Calculated properties

Na6Cd2O8 [No. 160], (10-11) facet by r2SCAN+rVV10 (remark: may be polar) → surface energy γ 0.8 J m⁻²
Nb4Mn6AuGa [P-3m1] by r2SCAN → highest magnetic moment on any atom 3.21 Bohr magnetons, magnetic polarization J 0.00 T, abs(P(EF)) 0.00 %, energy by which FM order is favored over the best competing order -169 meV per magnetic atom
Ir3O5 [No. 47] by r2SCAN → mean atomic volume 14 Å³/atom
Mn2Fe3Ge [P63/mmc] by r2SCAN → ρ 7.32 g/cm^3, energy relative to the most stable decomposition products 77 meV/atom, E_coh 4.08 eV per atom, density of states at the Fermi energy 0.51 per eV per atom
Cu2Mn [No. 51] by r2SCAN → mean atomic volume 12 Å³/atom
LaCu2MnFeTc3O12 [P1] by r2SCAN+U+rVV10 → mean atomic volume 11 Å³/atom
Sc2TiSi [P4/nmm] by r2SCAN → heat of formation -0.5 eV per atom
CuScSnS3 [Cmc21] by r2SCAN+rVV10 → bulk modulus B 48 GPa